Calculations on InGaSbAs [R3m] with r²SCAN (remark: without LO-TO splitting) yield a highest-frequency Γ mode without LO–TO splitting of 222 cm⁻¹.